DFT results

compound, case, method, remark, result
Be + Cd system (two neutral atoms in free space), "lowest electronic state found, spin-unrestricted", scalar-relativistic r2SCAN, -, expectation value of the total spin-squared operator S² at r = 0.9 Å 2.01; expectation value of the total spin-squared operator S² at r = 1 Å 2.01; expectation value of the total spin-squared operator S² at r = 1.1 Å 2.01; expectation value of the total spin-squared operator S² at r = 1.2 Å 2.01; expectation value of the total spin-squared operator S² at r = 1.3 Å 2.01; expectation value of the total spin-squared operator S² at r = 1.4 Å 2.02
clean Mo(110) surface, "surface Mo atom (bonded to H and 10 Mo, and to C of the adsorbate; level with the adsorbate-free surface's top heavy atom) beside intact adsorbed (benzene)(1,3-cyclohexadiene)ruthenium, coverage 0.89 per nm²", r2SCAN on r2SCAN+rVV10 geometries, "partly dissociated, with a bond stretched by over 18%", "ground-state Bader charge of Mo 0.13 e; Bader charge on core-ionised Mo, counting the hole's positive charge -0.31 e"